Computed values

monoclinic HfO2 in P21/c, Mg on Hf's site next to Ti on Hf's site, charge -1, spin 1/2, about C1 symmetry, nucleus: Hf with 7 O at 2.03 to 2.23 Å, 2.17 Å from the atom with the most spin; PBEsol on HSE06 geometries (remark: this charge is never the stable one; the isotropic part lacks core polarization); isotropic ¹⁷⁷Hf hyperfine coupling a: -14.8 MHz; axial ¹⁷⁷Hf hyperfine coupling b (A∥ = a + 2b): -0.50 MHz